Calculated properties

Within Stillinger-Weber (force field), Hg2Zn3Se4Te [R3m] is found to have a softest optical mode frequency at q = 0 (negative if unstable) of 31.02 cm⁻¹. Within GGA-PBEsol, Fe on the Si site (FeSi) in chalcopyrite cadmium silicon arsenide (10% Fe doping) is found to have a total spin magnetic moment of the cell of 2 Bohr magnetons and a max. atomic spin moment ms of 1.722 Bohr magnetons. Within DFT-LDA, a neutral vacancy on the Cu sublattice (VCu) in Ca3Cu2Zn2Sb4 [P-3m1] (relative to the pure elements, supercell of 44 atoms) (remark: doubtful: it includes the strain energy of another functional's geometry) is found to have a formation energy of 0.23 eV. Within MS-PBEl, P on the S site (PS) (2-fold site) in PtGeS2Se [C2/m] (8.33% P doping) is found to have a total spin magnetic moment of the cell of 0.999 Bohr magnetons and a max. atomic spin moment ms of 0.340 Bohr magnetons. Within mBEEF, a (100)-oriented MgPbS2 surface [C2/m] (14.0 Å thick layer) (remark: doubtful: it includes the strain energy of another functional's geometry) is found to have a specific surface energy of 0.14 J m-2. Within HSE, Ti2MoGe2Si4 [C222] is found to have a calculated E_gap of 0.00 eV. a (100)-oriented V2MoB4 surface [Immm] (6.0 Å thick layer) was studied in GGA-PBEsol, where its specific surface energy equals 3.83 J m-2. Within r²SCAN, CoMoAs2 [P63/mmc] is found to have a calculated E_gap of 0.00 eV. Within DFT-LDA, a (101)-oriented Mn2AgAl3 surface [P4/mmm] (10.7 Å thick layer) (remark: doubtful: it includes the strain energy of another functional's geometry) is found to have a specific surface energy of 2.05 J m-2. Sn substituting for Al in ZrNbAlC [P-3m1] (1 in 8) was studied in r²SCAN, where its substitution energy E_sub equals -0.35 eV. Within AM05, a neutral vacancy on the S sublattice (VS) (next to 4 Zn) in HgZn4S2Te3 [Cm] (relative to the pure elements, supercell of 30 atoms) (remark: doubtful: it includes the strain energy of another functional's geometry) is found to have a formation energy of 3.61 eV. BaPdCuGa2 [P4/nmm] was studied in GGA-PBEsol, where its K0 equals 60 GPa. Within r²SCAN, the (101) surface of Co5InAl4 [P4/mmm] (8.4 Å film) is found to have a near-Fermi-level density of states (DOS, window half-width ≈ 0.2 eV) of 0.366 states/eV per atom, a spin polarization near the Fermi level of -0.95 % and a max. atomic spin moment ms of 1.929 Bohr magnetons. Fe2Pt2Cu5Ni [Pm] was studied in MACE-MPA-0 (machine-learned potential), where its vt (polycrystal) equals 2.324 km/s and its Debye temperature from elastic constants equals 330.1 K. Within HSE, Si substituting for B in Sr3B2O6 [R-3c] (1 in 8) is found to have a calculated largest gap near EF of 2.887 eV, a calculated ε(lowest unoccupied) − ε(highest occupied) of 2.300 eV, a total spin magnetic moment of the cell of 1 Bohr magnetons and a max. atomic spin moment ms of 0.094 Bohr magnetons. Within SevenNet-l3i5 (machine-learned potential), Cd2STe [I-42d] is found to have a stiffness matrix element C44 of 19.58 GPa, a Hill-averaged Poisson ratio of 0.357, a longitudinal acoustic velocity (polycrystalline average) of 3.452 km/s, a vt (polycrystal) of 1.627 km/s and a Debye temperature from elastic constants of 173.8 K.